First-principles data

compound	space group	system	method	result
hexagonal CdS (cadmium sulphide)	P63mc, hexagonal	with the lattice vectors of CdSe	SevenNet-l3i5 (machine-learned potential)	lowest zone-centre optic mode frequency (negative when imaginary) 48.84 cm-1
triclinic Ga2Ge4O11	P-1, triclinic	with the lattice vectors of In2Ge4O11	r2SCAN+D3(BJ)	electron band mass 0.34 m₀
NiPdGe2	Pmn21	-	SevenNet-l3i5 (machine-learned potential)	volume 15.1 Å3/atom
tetragonal niobium titanium molybdenum nitride (NbTi2MoN4)	P4/mmm, tetragonal	external pressure of 8 GPa	DFT (PBE)	density of electronic states g(E) within roughly 0.2 eV on either side of the Fermi level 0.521 states/eV per atom